{"compound": "single O hop via Si⁰-Si²⁺-O (Si(001)/SiO2 interface, model B, entry #33, r(Si-Si) = 2.37 Å, θ(Si-O-Si) = 143°, strain ε = +5.0%)", "method": "PET-MAD (a learned potential)", "energy after the jump minus energy before [eV]": 5.18, "energy barrier for the hop [eV]": 5.18}